180° (010) wall between ferroelectric domains of Pca21 orthorhombic ZrO₂, reversed tetragonal pattern, in-register polar layers, locally Pbca, under -2% biaxial strain across the polar axis by r2SCAN+rVV10 → mean Zr bond length inside a domain 2.143 Å, average length of the bonds formed by Zr at the domain boundary 2.141 Å, avg. Zr bond length, DW migration TS 2.130 Å